Within DD-PBE0 on HSE06 geometries, the (N_O–N_O) defect complex in o-HfO2 in Pca21 (charge +1, spin 1/2, on the O site with 3 Hf at a mean 2.10 Å and the O site with 3 Hf at a mean 2.10 Å, about C1 symmetry, nucleus: O with 4 Hf at 2.10 to 2.31 Å, 2.52 Å from the atom with the most spin) (remark: the electron may be partly the host's own) is found to have an isotropic hyperfine interaction with the oxygen-17 nucleus of -3.98 MHz, an axial component of the ¹⁷O hyperfine tensor, (A∥ − A_iso)/2 of -1.57 MHz, a CQ(¹⁷O) of -1.51 MHz and a spin density integrated over the atom's Voronoi cell of 0.007 electrons.
Within PBEsol on HSE06 geometries, Na on Mg's site next to Na on Mg's site in MgO in Fm-3m (charge -1, spin 1/2, about C2v symmetry, nucleus: O with 4 Mg at 2.05 to 2.19 Å and 2 Na at 2.30 Å, with the most spin) (remark: HSE06, which gave the structure, may spread the hole too far) is found to have an isotropic hyperfine interaction with the oxygen-17 nucleus of -13.8 MHz, an axial component of the ¹⁷O hyperfine tensor, (A∥ − A_iso)/2 of -56.2 MHz, a CQ(¹⁷O) of -6.36 MHz and a spin density integrated over the atom's Voronoi cell of 0.380 electrons.
Within DD-PBE0 on HSE06 geometries, the (V_O–Be_Ga) defect complex in monoclinic Ga2O3 (charge 0, spin 1/2, on the Ga site with 4 O at a mean 1.84 Å and the O site with 3 Ga at a mean 1.91 Å, about Cs symmetry, nucleus: O with 4 Ga at 1.87 to 2.11 Å, 2.01 Å from the atom with the most spin, mean of 2 alike) (remark: this charge is never the stable one) is found to have an isotropic hyperfine interaction with the oxygen-17 nucleus of -50.9 MHz, an axial component of the ¹⁷O hyperfine tensor, (A∥ − A_iso)/2 of -4.85 MHz, a CQ(¹⁷O) of -2.21 MHz and a spin density integrated over the atom's Voronoi cell of 0.042 electrons.
Within DD-PBE0 on HSE06 geometries, Os_Ti in rutile TiO2 in P42/mnm (charge +2, spin 1, about C2h symmetry, nucleus: O with 1 Os at 1.90 Å and 2 Ti at 2.07 Å, 1.9 Å from the atom with the most spin, mean of 2 alike) is found to have an isotropic hyperfine interaction with the oxygen-17 nucleus of -0.27 MHz, an axial component of the ¹⁷O hyperfine tensor, (A∥ − A_iso)/2 of -5.70 MHz, a CQ(¹⁷O) of -3.16 MHz and a spin density integrated over the atom's Voronoi cell of 0.062 electrons.
Ni_Al in α-Al2O3 in R-3c (charge -2, spin 1/2, about C1 symmetry, nucleus: O with 3 Al at 1.79 to 1.88 Å and 1 Ni at 1.97 Å, 1.97 Å from the atom with the most spin) was studied in HSE06, where its isotropic hyperfine interaction with the oxygen-17 nucleus equals -19.9 MHz, its axial component of the ¹⁷O hyperfine tensor, (A∥ − A_iso)/2 equals -4.36 MHz, its CQ(¹⁷O) equals 1.83 MHz, its asymmetry parameter η equals 0.78, its spin density integrated over the atom's Voronoi cell equals 0.018 electrons and its s-orbital spin population in the atom's PAW sphere equals 0.002 electrons.
Within DD-PBE0 on HSE06 geometries, the (V_O–Si_Hf) defect complex in zircon-type HfSiO4 (charge +1, spin 1/2, about Cs symmetry, nucleus: O with 1 Si at 1.59 Å and 1 Hf at 2.00 Å, 3.51 Å from the atom with the most spin, mean of 2 alike) (remark: this charge is never the stable one) is found to have an isotropic hyperfine interaction with the oxygen-17 nucleus of -4.68 MHz, an axial component of the ¹⁷O hyperfine tensor, (A∥ − A_iso)/2 of -1.57 MHz, a CQ(¹⁷O) of -3.34 MHz and a spin density integrated over the atom's Voronoi cell of 0.017 electrons.
Within HSE06, vanadium replacing Zr in baddeleyite (ZrO2) (charge -1, spin 1, about C1 symmetry, nucleus: O with 1 V at 2.02 Å and 2 Zr at 2.03 to 2.13 Å, 2.02 Å from the atom with the most spin) is found to have an isotropic hyperfine interaction with the oxygen-17 nucleus of 1.11 MHz, an axial component of the ¹⁷O hyperfine tensor, (A∥ − A_iso)/2 of -1.15 MHz, a CQ(¹⁷O) of -1.28 MHz, an asymmetry parameter η of 0.87, a spin density integrated over the atom's Voronoi cell of 0.013 electrons and a local p-channel spin population (PAW-sphere projection) of -0.004 electrons.
Within DD-PBE0 on HSE06 geometries, the (Li_Zn–Ag_Zn) defect complex in ZnO (charge -1, spin 1/2, about Cs symmetry, nucleus: O with 3 Zn at 1.94 to 1.95 Å and 1 Ag at 2.31 Å, 2.31 Å from the atom with the most spin, mean of 2 alike) is found to have an isotropic hyperfine interaction with the oxygen-17 nucleus of -22.3 MHz, an axial component of the ¹⁷O hyperfine tensor, (A∥ − A_iso)/2 of -13.7 MHz and a spin density integrated over the atom's Voronoi cell of 0.077 electrons.
Within r2SCAN on HSE06 geometries, Ti_Ge in hexagonal GeO2 (charge +1, spin 1/2, about C1 symmetry, nucleus: O with 1 Ge at 1.76 Å and 1 Ti at 1.76 Å, 2.88 Å from the atom with the most spin) (remark: a lower, rearranged state exists; in a test radical the isotropic part was over 25% off the all-electron value) is found to have an isotropic hyperfine interaction with the oxygen-17 nucleus of -5.68 MHz and an axial component of the ¹⁷O hyperfine tensor, (A∥ − A_iso)/2 of -7.32 MHz.
Hf on Si's site next to S on O's site in alpha-quartz SiO2 in P3221 (charge +1, spin 1/2, about C1 symmetry, nucleus: O with 2 Si at 1.60 to 1.62 Å, 3.05 Å from the atom with the most spin, the higher in isotropic coupling's size of 2 such) was studied in PBEsol on HSE06 geometries, where its isotropic hyperfine interaction with the oxygen-17 nucleus equals -1.78 MHz, its axial component of the ¹⁷O hyperfine tensor, (A∥ − A_iso)/2 equals -3.12 MHz, its CQ(¹⁷O) equals -4.71 MHz and its spin density integrated over the atom's Voronoi cell equals 0.019 electrons.
The (Ga_Sn–F_O) defect complex in tetragonal rutile SnO2 (charge +1, spin 1/2, about Cs symmetry, nucleus: O with 1 Ga at 2.18 Å and 2 Sn at 2.20 to 2.21 Å, with the most spin) was studied in PBEsol on HSE06 geometries, where its isotropic hyperfine interaction with the oxygen-17 nucleus equals -19.1 MHz, its axial component of the ¹⁷O hyperfine tensor, (A∥ − A_iso)/2 equals -69.0 MHz, its CQ(¹⁷O) equals -3.25 MHz and its spin density integrated over the atom's Voronoi cell equals 0.484 electrons.
Mg on Hf's site next to Sr on Hf's site in HfZrO4 in Pc (polar orthorhombic phase, Hf and Zr in alternate (001) planes, charge -1, spin 1/2, about C1 symmetry, nucleus: O with 1 Hf at 2.09 Å, 2 Zr at 2.10 to 2.20 Å and 1 Mg at 2.31 Å, 2.85 Å from the atom with the most spin) was studied in PBEsol on HSE06 geometries (remark: this charge is never the stable one), where its isotropic hyperfine interaction with the oxygen-17 nucleus equals -6.24 MHz, its axial component of the ¹⁷O hyperfine tensor, (A∥ − A_iso)/2 equals -4.00 MHz, its CQ(¹⁷O) equals -1.22 MHz and its spin density integrated over the atom's Voronoi cell equals 0.024 electrons.